Within PBEsol, copper at a Σ3 (112)[1$\bar{1}$0] symmetrical tilt grain boundary in face-centered cubic aluminum (1.28 solute atoms per nm²) (remark: the same calculation in r2SCAN missed its lab check) is found to have a min. E$_{seg}$, E(most stable segregation site) − E(most stable site in bulk Al) of -0.26 eV.